DFT results

r2SCAN on r2SCAN+rVV10 geometries run on a free-standing (111) film of 2 cation layers cut from polar orthorhombic (Pca21) ZrO2, polar axis c, with 4 H2O taken up on each face per 46 Å² cell (remark: not checked against measurements; includes the effect of the field from its faces' net charge) finished: surface excess energy per unit area relative to the parent crystal and gaseous H₂O at 0 K, averaged over both sides = -0.305 J m-2, total energy referenced to the bulk monoclinic (P21/c) crystal and isolated H₂O molecules at T = 0 K = -167.8 meV per cation
PBEsol on r2SCAN+rVV10 geometries run on freestanding (101)-oriented HfO₂ thin film 8 cation layers thick, cut from the ferroelectric orthorhombic Pca2_1 phase, polar axis c, with 2 × (O replaced by 2 F) on each face per 36 Å² cell (remark: not checked against measurements; includes the effect of the field from its faces' net charge; it may have no barrier to the lower form; only metastable) finished: excess energy normalised to surface area, averaged over both sides, taking the crystal and free HF and H₂O at 0 K as zero = -0.177 J m-2, E_rel w.r.t. bulk monoclinic P21/c, HF(g) and H₂O(g) at 0 K = 9.6 meV per cation, ΔE per O → 2 F exchange vs. the bare slab (HF in, H₂O out, negative if favorable) = -2.439 eV